Computed values

Ag8 Cu1 Ni1 in No. 65, -1.5% biaxial strain in the (001) plane / DFT (PBEsol) / frequency of the lowest Γ-point optical mode (negative values denote imaginary frequencies) 73.69 cm⁻¹
Ge1 Si5 Sn2 in No. 156, +0.8% biaxial strain in the (0001) plane / hybrid DFT (HSE06) / frequency of the lowest Γ-point optical mode (negative values denote imaginary frequencies) 50.48 cm⁻¹
In3 Zr1 in No. 139, +2.4% biaxial strain in the (001) plane / HSEsol / frequency of the lowest Γ-point optical mode (negative values denote imaginary frequencies) 78.35 cm⁻¹
AgTlI2 in I4/mcm, at 1 GPa / DFT (r2SCAN) / frequency of the lowest Γ-point optical mode (negative values denote imaginary frequencies) 23.28 cm⁻¹
Ba2MgS2I2 in I4/mmm / BLYP+D3(BJ) / frequency of the lowest Γ-point optical mode (negative values denote imaginary frequencies) 54.49 cm⁻¹
Hg6 S2 Se5 Zn1 in No. 160 / MACE-MPA-0+D3(BJ) (machine-learned potential) / frequency of the lowest Γ-point optical mode (negative values denote imaginary frequencies) 11.74 cm⁻¹
Mg1 Pb2 S3 in No. 164 / DFT (PBEsol) / frequency of the lowest Γ-point optical mode (negative values denote imaginary frequencies) 49.64 cm⁻¹
InAl3As4 in Pmm2 / PBEsol+D3(BJ) / frequency of the lowest Γ-point optical mode (negative values denote imaginary frequencies) 57.81 cm⁻¹
delta-Pd2Al3 / DFT (PBEsol) / frequency of the lowest Γ-point optical mode (negative values denote imaginary frequencies) 146.1 cm⁻¹
Co1 La1 Y1 in No. 71 / PET-OMat-S (machine-learned potential) / frequency of the lowest Γ-point optical mode (negative values denote imaginary frequencies) 38.50 cm⁻¹
MgCdZnO3 in Cm / DFT (PBEsol) / frequency of the lowest Γ-point optical mode (negative values denote imaginary frequencies) 86.17 cm⁻¹
Au4AgSn3 in Pmm2, -2% uniaxial strain along [001] / DFT (PBEsol) / frequency of the lowest Γ-point optical mode (negative values denote imaginary frequencies) 24.51 cm⁻¹
Ac1 Ag2 B1 S4 in No. 23, -3.6% uniaxial strain along [100] / DFT (PBEsol) / frequency of the lowest Γ-point optical mode (negative values denote imaginary frequencies) 40.70 cm⁻¹
Ag1 Te2 Y1 in No. 10 / DFT (r2SCAN) / frequency of the lowest Γ-point optical mode (negative values denote imaginary frequencies) 35.88 cm⁻¹
Al1 O4 V1 in No. 216 / PET-OMat-S (machine-learned potential) / frequency of the lowest Γ-point optical mode (negative values denote imaginary frequencies) 67.53 cm⁻¹
Al5 Ta1 Ti2 in No. 47 / hybrid DFT (HSE06) / frequency of the lowest Γ-point optical mode (negative values denote imaginary frequencies) 146.2 cm⁻¹
Al1 Ca2 Pd3 in No. 166 / hybrid DFT (HSE06) / frequency of the lowest Γ-point optical mode (negative values denote imaginary frequencies) 83.58 cm⁻¹
I2 Zn1 in No. 164 / rVV10 / frequency of the lowest Γ-point optical mode (negative values denote imaginary frequencies) 48.49 cm⁻¹
K1 N1 S3 in No. 160 / hybrid DFT (HSE06) / frequency of the lowest Γ-point optical mode (negative values denote imaginary frequencies) 42.82 cm⁻¹
Mg1 O4 Se1 in No. 82 / DFT (PBEsol) / frequency of the lowest Γ-point optical mode (negative values denote imaginary frequencies) 94.30 cm⁻¹
Cs3 Li3 P2 in No. 166 / DFT-LDA / frequency of the lowest Γ-point optical mode (negative values denote imaginary frequencies) 39.26 cm⁻¹ / average ε∞ 6.268 / polarization-averaged long-wavelength refractive index 2.503
Ga2 N2 Nb1 Zr3 in No. 156, on the lattice of Ti3NbGa2N2 / DFT (PBEsol) / frequency of the lowest Γ-point optical mode (negative values denote imaginary frequencies) 93.84 cm⁻¹
As1 Ga4 P2 Sb1 in No. 156, +2% uniaxial strain along [1-100], other dimensions held / DFT (PBEsol) / frequency of the lowest Γ-point optical mode (negative values denote imaginary frequencies) 40.69 cm⁻¹
Cd1 Li2 Se4 Sn1 in No. 121 / vdW-DF-cx / frequency of the lowest Γ-point optical mode (negative values denote imaginary frequencies) 46.71 cm⁻¹